Relaxed structures from a DFT study of Sb on Al's site at the Al core of the 30° Shockley partial in AlSb (F-43m)

They can include metastable forms and reference structures, such as a clean host or a free molecule. Learned potentials proposed many of the starting structures, and made any amorphous part.

The defect in the dipole's cell (Al287Sb289), relaxed in r2SCAN:
576
Lattice="23.3494 -21.4254 1.0394 22.1577 21.4254 -0.9375 0 0 17.4789" pbc="T T T"
Sb 13.618 10.252 -0.398
Al 16.159 11.134 -0.262
Al 31.289 11.137 -0.331
Sb 18.73 6.688 -0.211
Sb 26.308 6.669 -0.179
Al 21.26 7.566 -0.176
Al 28.823 7.553 -0.239
Sb 21.23 10.239 -0.19
Sb 28.787 10.225 -0.243
Al 23.755 11.123 -0.186
Sb 16.185 13.815 -0.234
Al 18.724 14.699 -0.156
Al 26.273 14.687 -0.18
Al 18.8 4.017 -0.139
Al 26.384 3.998 -0.119
Sb 23.755 13.798 -0.147
Sb 18.792 17.375 -0.064
Sb 26.299 17.362 -0.097
Al 24 0.436 0.04
Al 16.573 0.46 0.047
Al 21.33 18.281 -0.038
Sb 14.119 -0.487 0.136
Al 14.141 -3.169 0.299
Al 29.291 -3.09 0.255
Sb 31.915 -7.559 0.423
Sb 34.466 -3.908 0.416
Al 11.683 -6.869 0.499
Al 34.447 -6.612 0.524
Sb 11.712 -4.239 0.507
Sb 9.134 -7.633 0.64
Al 6.644 -3.154 0.771
Al 37.026 -3.068 0.912
Sb 6.699 -0.462 0.931
Al 4.25 0.48 1.044
Sb 44.901 -0.465 1.165
Al 42.401 0.444 1.232
Sb 4.612 3.134 1.324
Sb 37.191 -0.41 1.37
Al 7.179 4.009 1.396
Sb 7.242 6.689 1.498
Al 37.575 4.077 1.616
Sb 37.614 6.739 1.656
Al 9.794 7.55 1.704
Sb 12.441 3.074 1.827
Sb 35.069 3.257 1.81
Al 32.584 7.618 1.804
Sb 32.562 10.278 1.829
Al 12.352 11.175 1.762
Sb 14.913 6.685 1.869
Sb 30.092 6.679 1.938
Sb 17.432 10.249 1.936
Sb 10.439 -0.671 1.996
Al 14.969 4.008 1.953
Al 30.159 4.004 2.004
Sb 22.526 6.673 2.017
Al 17.449 7.572 1.96
Al 25.047 7.557 2.007
Sb 25.012 10.229 1.995
Al 19.965 11.131 1.992
Al 27.529 11.112 1.95
Sb 19.979 13.807 2.031
Sb 27.521 13.783 1.986
Al 22.507 14.697 2.049
Sb 32.741 -0.451 2.119
Sb 20.074 3.121 2.068
Sb 27.652 3.111 2.07
Al 22.598 4.001 2.081
Sb 22.56 17.373 2.141
Al 25.083 18.279 2.116
Sb 25.302 -0.453 2.221
Al 27.814 0.44 2.181
Al 20.235 0.454 2.244
Sb 17.73 -0.447 2.292
Al 12.822 0.448 2.253
Sb 20.401 -18.302 2.396
Al 22.921 -17.395 2.36
Sb 22.993 -14.717 2.443
Sb 22.916 -3.978 2.393
Al 17.875 -3.12 2.404
Al 25.452 -3.123 2.383
Al 25.541 -13.885 2.484
Al 17.966 -13.808 2.507
Al 20.439 -10.244 2.516
Sb 20.465 -7.572 2.465
Sb 28.079 -7.58 2.504
Al 22.969 -6.642 2.479
Sb 15.375 -4.03 2.499
Sb 30.571 -4.006 2.482
Al 33.096 -3.074 2.534
Sb 17.934 -11.136 2.551
Al 28.153 -10.257 2.565
Al 15.417 -6.705 2.55
Al 30.613 -6.684 2.585
Al 10.399 -3.286 2.618
Al 35.055 0.719 2.619
Sb 25.701 -11.25 2.716
Sb 33.176 -11.178 2.694
Al 12.928 -10.289 2.674
Sb 12.919 -7.626 2.709
Sb 35.719 -7.554 2.741
Al 7.873 -6.76 2.839
Sb 7.886 -4.096 2.903
Al 38.268 -6.7 2.981
Al 8.164 0.455 2.999
Sb 38.327 -4.022 3.071
Al 40.888 -3.144 3.169
Sb 3.082 -0.465 3.238
Al 0.587 0.452 3.301
Sb 41.151 -0.475 3.398
Al 38.654 0.399 3.503
Sb 8.504 3.08 3.564
Sb 38.802 3.101 3.75
Al 11.08 3.912 3.944
Sb 11.078 6.616 3.918
Al 36.36 7.608 3.862
Al 33.865 4.177 4.005
Sb 33.823 6.816 3.996
Al 13.612 7.556 4.03
Sb 13.618 10.251 3.973
Al 31.304 11.137 4.035
Al 28.831 7.567 4.127
Sb 28.793 10.238 4.125
Al 16.156 11.14 4.11
Sb 16.175 13.822 4.141
Sb 16.256 3.115 4.178
Sb 31.423 3.106 4.176
Al 18.79 4.006 4.235
Al 26.386 4 4.249
Sb 18.724 6.68 4.16
Sb 26.317 6.674 4.188
Al 21.255 7.562 4.195
Sb 21.232 10.237 4.177
Al 23.756 11.125 4.183
Sb 23.767 13.802 4.221
Al 18.715 14.7 4.219
Al 26.288 14.694 4.187
Al 31.519 0.41 4.329
Sb 23.874 3.113 4.275
Sb 18.772 17.376 4.319
Sb 26.342 17.373 4.268
Al 21.308 18.279 4.339
Sb 29.018 -0.46 4.411
Sb 21.53 -0.431 4.424
Al 24.039 0.444 4.397
Al 16.407 0.452 4.445
Sb 24.167 -18.297 4.54
Al 19.145 -17.401 4.596
Al 26.714 -17.42 4.573
Al 21.729 -13.825 4.636
Sb 24.259 -7.579 4.641
Sb 19.147 -4.014 4.587
Sb 26.73 -4.022 4.589
Al 21.649 -3.096 4.566
Al 29.257 -3.122 4.631
Sb 13.879 -0.469 4.563
Sb 26.799 -14.753 4.668
Sb 19.212 -14.72 4.673
Al 29.328 -13.829 4.716
Sb 21.749 -11.146 4.664
Al 16.688 -10.254 4.743
Al 24.273 -10.254 4.714
Sb 16.692 -7.583 4.721
Al 19.203 -6.687 4.653
Al 26.79 -6.695 4.674
Al 14.097 -3.139 4.673
Sb 14.19 -11.162 4.834
Sb 29.409 -11.144 4.759
Sb 31.925 -7.555 4.794
Sb 34.488 -3.904 4.782
Al 31.938 -10.251 4.87
Al 11.623 -6.697 4.876
Al 34.457 -6.608 4.892
Sb 11.59 -3.999 4.891
Sb 9.128 -7.62 5.01
Al 6.711 -3.162 5.135
Sb 6.983 -0.481 5.24
Al 35.116 0.718 5.234
Al 37.07 -3.097 5.26
Al 4.452 0.437 5.38
Sb 44.82 -0.465 5.562
Al 42.323 0.449 5.638
Sb 37.431 -0.471 5.716
Sb 4.652 3.103 5.697
Al 7.202 3.998 5.749
Sb 7.256 6.681 5.858
Al 37.605 4.081 5.955
Sb 37.626 6.743 6.024
Sb 35.115 3.235 6.133
Al 9.803 7.546 6.069
Al 12.362 11.177 6.138
Sb 12.401 3.048 6.219
Sb 14.901 6.666 6.242
Al 32.575 7.627 6.207
Sb 32.553 10.285 6.216
Al 14.946 3.982 6.331
Al 30.146 4.007 6.341
Sb 30.084 6.682 6.307
Al 17.439 7.563 6.329
Sb 17.431 10.241 6.301
Al 27.526 11.108 6.321
Sb 20.078 3.126 6.438
Sb 27.642 3.108 6.44
Sb 22.528 6.674 6.385
Al 25.048 7.556 6.373
Sb 25.009 10.228 6.364
Al 19.965 11.125 6.36
Sb 19.982 13.801 6.396
Sb 27.514 13.778 6.362
Al 22.51 14.694 6.413
Sb 32.96 -0.392 6.472
Al 22.602 4.002 6.45
Sb 22.567 17.37 6.499
Al 25.091 18.278 6.47
Sb 17.759 -0.452 6.594
Sb 25.269 -0.461 6.611
Al 27.769 0.435 6.582
Al 20.254 0.46 6.582
Al 22.909 -17.392 6.732
Sb 20.385 -18.297 6.769
Sb 22.987 -14.715 6.813
Al 25.516 -13.821 6.828
Sb 20.467 -7.574 6.84
Al 22.986 -6.685 6.821
Sb 15.376 -4.035 6.841
Sb 22.921 -4.012 6.752
Sb 30.591 -3.988 6.845
Al 17.875 -3.124 6.758
Al 25.443 -3.13 6.755
Al 12.665 0.429 6.805
Al 17.976 -13.802 6.873
Sb 17.972 -11.131 6.906
Sb 25.552 -11.142 6.879
Al 28.088 -10.252 6.907
Al 20.49 -10.248 6.855
Sb 28.084 -7.572 6.871
Al 15.421 -6.708 6.905
Al 30.621 -6.671 6.95
Al 33.124 -3.041 6.889
Al 12.919 -10.292 7.015
Sb 12.92 -7.631 7.005
Sb 33.193 -11.183 7.073
Sb 35.717 -7.551 7.115
Al 7.866 -6.771 7.219
Al 10.372 -3.281 7.193
Sb 7.864 -4.111 7.311
Al 38.263 -6.693 7.363
Sb 38.308 -4.013 7.469
Sb 3.123 -0.465 7.529
Al 40.868 -3.132 7.553
Al 0.627 0.456 7.615
Al 8.004 0.482 7.557
Sb 10.371 -0.665 7.809
Sb 41.058 -0.456 7.821
Al 38.553 0.475 7.963
Sb 8.47 3.109 7.957
Sb 38.785 3.149 8.135
Al 36.359 7.616 8.226
Al 11.061 3.925 8.328
Al 33.866 4.057 8.347
Sb 11.072 6.624 8.292
Sb 13.63 10.251 8.342
Sb 33.85 6.728 8.353
Al 13.61 7.557 8.401
Al 31.28 11.138 8.408
Sb 16.276 3.117 8.545
Sb 31.389 3.134 8.533
Sb 18.729 6.693 8.528
Al 28.821 7.552 8.501
Sb 21.23 10.24 8.549
Sb 28.78 10.224 8.497
Al 16.167 11.134 8.478
Sb 16.187 13.815 8.505
Al 31.606 0.471 8.615
Sb 23.868 3.107 8.648
Al 18.797 4.023 8.601
Al 26.383 3.996 8.621
Sb 26.307 6.668 8.56
Al 21.26 7.567 8.564
Al 23.755 11.123 8.554
Sb 23.755 13.798 8.593
Al 18.726 14.699 8.583
Al 26.273 14.686 8.559
Sb 26.299 17.36 8.643
Sb 29.097 -0.451 8.745
Sb 18.793 17.375 8.676
Al 21.331 18.281 8.702
Sb 21.485 -0.448 8.798
Al 23.998 0.435 8.779
Al 16.571 0.461 8.786
Sb 24.177 -18.293 8.897
Al 26.715 -17.395 8.911
Al 21.643 -3.119 8.921
Sb 14.117 -0.486 8.875
Al 19.145 -17.393 8.975
Sb 19.211 -14.715 9.045
Sb 26.788 -14.717 9.004
Al 21.729 -13.82 9.006
Sb 21.75 -11.143 9.034
Al 24.276 -10.252 9.039
Sb 24.263 -7.575 9.01
Al 19.192 -6.687 9.022
Al 26.793 -6.689 9.039
Sb 19.13 -4.012 8.956
Sb 26.74 -4.014 8.956
Al 14.137 -3.167 9.038
Al 29.27 -3.117 8.993
Al 29.33 -13.836 9.075
Sb 29.367 -11.15 9.1
Al 16.701 -10.254 9.097
Sb 16.677 -7.58 9.091
Sb 14.185 -11.139 9.195
Al 31.908 -10.255 9.22
Sb 31.915 -7.56 9.162
Al 11.68 -6.868 9.238
Sb 11.709 -4.238 9.246
Sb 34.466 -3.908 9.155
Al 34.447 -6.611 9.264
Sb 9.132 -7.633 9.38
Al 6.644 -3.156 9.51
Al 37.027 -3.064 9.649
Sb 6.701 -0.465 9.67
Al 4.251 0.473 9.78
Sb 44.901 -0.464 9.904
Al 42.401 0.447 9.971
Sb 37.195 -0.404 10.105
Sb 4.618 3.125 10.053
Al 7.181 4.008 10.134
Sb 7.244 6.689 10.235
Al 37.577 4.079 10.354
Sb 37.617 6.741 10.394
Al 9.796 7.548 10.442
Sb 35.07 3.258 10.547
Al 32.582 7.617 10.542
Al 12.36 11.175 10.498
Sb 12.443 3.074 10.568
Sb 14.914 6.684 10.61
Sb 32.554 10.277 10.565
Sb 10.439 -0.67 10.736
Al 14.97 4.008 10.694
Al 30.156 4.001 10.742
Sb 30.09 6.677 10.676
Al 17.449 7.574 10.701
Al 25.046 7.557 10.746
Sb 17.435 10.25 10.678
Sb 25.01 10.23 10.735
Al 19.968 11.131 10.733
Al 27.527 11.113 10.691
Sb 27.52 13.784 10.726
Sb 20.072 3.126 10.805
Sb 27.651 3.107 10.808
Al 22.597 4.002 10.82
Sb 22.525 6.674 10.756
Sb 19.98 13.808 10.771
Al 22.507 14.698 10.789
Sb 32.741 -0.452 10.858
Al 27.812 0.435 10.92
Sb 22.561 17.373 10.881
Al 25.084 18.279 10.856
Sb 25.301 -0.457 10.958
Sb 17.729 -0.446 11.03
Al 12.822 0.448 10.994
Al 20.232 0.461 10.976
Sb 20.401 -18.298 11.134
Al 22.921 -17.393 11.097
Sb 22.924 -4.008 11.113
Al 17.873 -3.119 11.14
Al 25.448 -3.127 11.119
Sb 22.992 -14.717 11.179
Al 17.969 -13.805 11.243
Al 25.521 -13.828 11.194
Sb 25.55 -11.148 11.207
Al 20.485 -10.248 11.218
Sb 20.468 -7.574 11.203
Sb 28.074 -7.582 11.239
Al 22.987 -6.681 11.182
Sb 15.373 -4.029 11.236
Sb 30.565 -4.01 11.22
Sb 17.968 -11.134 11.269
Al 28.084 -10.26 11.273
Al 15.415 -6.704 11.285
Al 30.608 -6.687 11.322
Al 33.092 -3.075 11.271
Sb 33.187 -11.18 11.423
Al 12.917 -10.289 11.404
Sb 12.917 -7.626 11.447
Al 10.399 -3.285 11.358
Al 35.056 0.719 11.356
Sb 35.72 -7.553 11.48
Al 7.872 -6.759 11.58
Sb 7.886 -4.095 11.644
Al 38.269 -6.699 11.719
Al 8.164 0.455 11.739
Sb 38.327 -4.021 11.808
Al 40.889 -3.144 11.908
Sb 3.082 -0.464 11.976
Al 0.588 0.453 12.039
Sb 41.152 -0.474 12.136
Al 38.655 0.399 12.241
Sb 8.504 3.081 12.304
Sb 38.801 3.101 12.489
Al 36.36 7.607 12.598
Al 11.08 3.912 12.684
Al 33.865 4.177 12.742
Sb 11.078 6.616 12.658
Sb 33.823 6.816 12.733
Sb 13.618 10.251 12.712
Al 13.612 7.556 12.77
Al 31.304 11.137 12.774
Sb 16.256 3.115 12.919
Sb 31.423 3.106 12.914
Sb 18.724 6.679 12.9
Sb 26.318 6.674 12.927
Al 21.255 7.562 12.935
Al 28.832 7.567 12.866
Sb 21.232 10.237 12.919
Sb 28.793 10.238 12.865
Al 16.156 11.14 12.85
Al 23.757 11.126 12.924
Sb 16.175 13.823 12.88
Al 26.288 14.695 12.928
Sb 23.874 3.113 13.014
Al 18.791 4.006 12.975
Al 26.386 4 12.987
Sb 23.767 13.802 12.961
Al 18.715 14.7 12.959
Sb 26.342 17.374 13.009
Sb 21.529 -0.43 13.147
Al 24.04 0.444 13.134
Al 31.52 0.41 13.068
Sb 18.773 17.376 13.058
Al 21.309 18.279 13.079
Sb 29.019 -0.46 13.15
Al 16.407 0.452 13.184
Sb 24.167 -18.296 13.276
Al 19.145 -17.402 13.336
Al 26.711 -17.411 13.282
Sb 19.146 -4.013 13.32
Sb 26.73 -4.02 13.328
Al 21.647 -3.093 13.274
Sb 13.879 -0.469 13.303
Sb 19.21 -14.721 13.411
Sb 26.795 -14.742 13.365
Al 21.728 -13.826 13.37
Al 29.326 -13.827 13.45
Sb 21.743 -11.147 13.401
Al 16.683 -10.253 13.449
Al 24.262 -10.247 13.358
Sb 24.257 -7.573 13.377
Al 19.201 -6.686 13.386
Al 26.789 -6.693 13.408
Al 14.097 -3.139 13.412
Al 29.257 -3.121 13.37
Sb 29.397 -11.142 13.454
Sb 16.69 -7.583 13.453
Sb 31.923 -7.555 13.529
Sb 34.486 -3.905 13.519
Sb 14.186 -11.163 13.556
Al 31.93 -10.25 13.579
Al 11.624 -6.697 13.615
Al 34.456 -6.609 13.629
Sb 11.59 -3.999 13.63
Sb 9.128 -7.62 13.749
Al 6.709 -3.159 13.875
Al 37.068 -3.1 13.996
Sb 6.979 -0.477 13.98
Al 35.115 0.718 13.971
Al 4.449 0.449 14.115
Sb 44.821 -0.464 14.301
Al 42.322 0.445 14.377
Sb 4.643 3.12 14.422
Sb 37.429 -0.475 14.451
Al 7.198 4 14.485
Sb 7.253 6.683 14.593
Al 37.602 4.079 14.693
Sb 37.623 6.741 14.762
Al 9.8 7.55 14.805
Sb 35.113 3.235 14.87
Al 32.577 7.628 14.946
Al 12.352 11.177 14.871
Sb 12.401 3.048 14.959
Sb 14.9 6.666 14.983
Sb 30.086 6.684 15.046
Sb 17.429 10.24 15.042
Sb 32.559 10.286 14.953
Al 14.946 3.983 15.072
Al 30.148 4.009 15.08
Sb 22.528 6.673 15.124
Al 17.439 7.562 15.07
Al 25.049 7.555 15.112
Sb 25.011 10.228 15.104
Al 19.964 11.125 15.1
Al 27.528 11.108 15.061
Sb 19.982 13.801 15.136
Sb 27.515 13.778 15.101
Sb 32.962 -0.39 15.211
Sb 20.081 3.121 15.176
Sb 27.643 3.112 15.178
Al 22.603 4.001 15.189
Al 22.51 14.695 15.153
Sb 22.569 17.371 15.239
Al 25.091 18.283 15.21
Sb 17.76 -0.453 15.333
Sb 25.271 -0.456 15.349
Al 27.772 0.44 15.32
Al 20.258 0.453 15.316
Sb 25.673 -11.223 15.387
Sb 20.382 -18.302 15.508
Al 22.907 -17.397 15.47
Sb 22.983 -14.719 15.549
Al 25.526 -13.869 15.545
Al 22.961 -6.634 15.518
Sb 22.91 -3.973 15.469
Al 17.877 -3.124 15.495
Al 25.446 -3.124 15.493
Al 12.666 0.429 15.545
Al 17.972 -13.805 15.61
Sb 17.931 -11.132 15.623
Al 20.432 -10.24 15.553
Al 28.139 -10.245 15.626
Sb 20.46 -7.568 15.577
Sb 28.088 -7.567 15.607
Al 15.423 -6.71 15.642
Sb 15.378 -4.037 15.578
Sb 30.594 -3.984 15.584
Al 33.126 -3.039 15.628
Al 12.927 -10.292 15.748
Sb 12.922 -7.631 15.743
Al 30.625 -6.667 15.688
Sb 33.178 -11.179 15.798
Sb 35.714 -7.551 15.853
Al 10.373 -3.281 15.933
Al 7.867 -6.77 15.959
Al 38.261 -6.694 16.102
Sb 7.864 -4.109 16.05
Sb 38.307 -4.013 16.207
Al 40.867 -3.133 16.292
Sb 3.126 -0.458 16.268
Al 8.003 0.484 16.296
Al 0.627 0.456 16.355
Sb 10.371 -0.664 16.548
Sb 41.056 -0.457 16.56
Al 38.544 0.463 16.703
Sb 8.465 3.112 16.695
Sb 38.77 3.133 16.874
Sb 11.068 6.627 17.031
Al 36.361 7.617 16.966
Al 11.057 3.927 17.066
Al 33.87 4.061 17.086
Sb 33.852 6.731 17.092
Al 13.607 7.558 17.14
Sb 16.277 3.116 17.285
Sb 31.394 3.143 17.272
Al 31.616 0.484 17.354
Sb 23.87 3.108 17.387
Sb 21.486 -0.445 17.538
Sb 29.108 -0.43 17.484
Sb 24.176 -18.292 17.637
Al 19.127 -17.421 17.715
Al 26.715 -17.396 17.65
Sb 26.79 -14.719 17.744
Al 21.699 -13.878 17.745
Sb 24.262 -7.3 17.736
Sb 19.13 -4.01 17.696
Sb 26.766 -3.978 17.696
Al 21.642 -3.114 17.662
Sb 19.183 -14.75 17.785
Al 29.333 -13.839 17.814
Sb 21.486 -11.234 17.767
Sb 29.373 -11.152 17.839
Al 16.698 -10.253 17.838
Sb 24.276 -10.253 17.791
Sb 16.676 -7.58 17.831
Al 19.189 -6.684 17.762
Al 26.837 -6.645 17.779
Sb 14.183 -11.137 17.935
Al 31.911 -10.255 17.959
